{"formula": "Ba4MgScRuMoO12", "sg": "Pmmn", "xc": "r²SCAN+U+rVV10", "shear modulus [GPa]": 93, "Young modulus [GPa]": 232}
{"formula": "CaCu3TiTc3O12", "sg": "R-3, no. 148", "xc": "r²SCAN+U", "shear modulus [GPa]": 104, "Young modulus [GPa]": 271}
{"formula": "Na2BeO2", "sg": "C2/m, no. 12", "xc": "r2SCAN meta-GGA", "shear modulus [GPa]": 16, "Young modulus [GPa]": 44}
{"formula": "CuFeO2", "sg": "I-42d", "xc": "r²SCAN+U", "shear modulus [GPa]": 21, "Young modulus [GPa]": 60}